Simulation summary

[PBEsol ΔSCF on r2SCAN+rVV10 geometries] α-cristobalite SiO2 (101) with silanol number αOH = 4.9 nm⁻² (single silanols), C atom (in C4H10AlO4; bonded to 3 H and O) of the adsorbed product of the step O-AlMe(OiPr)* + O3 → O-Al(OiPr)(OOOMe)* (earlier: AlMe2(OiPr) monomer binds at O-H and loses Me as CH4), adsorbed at a surface density of 0.61 × 10¹⁴ per cm² (remark: its lab check passed, but had no case like this; the product may have lower forms): C 1s core ionization energy (relative to the vacuum level of the surface with no adsorbate, calibrated using one experimental peak) = 292.56 eV